Computed values

CuAuZn₅ in Imma, orthorhombic was studied in r2SCAN, where its atomic volume equals 14.9 Å³/atom.